DFT results

[MACE-MPA-0 (machine-learned potential)] Fe-Pt-Pd-Ni compound Fe2PtPd4Ni5 (Pm): bulk modulus K = 187 GPa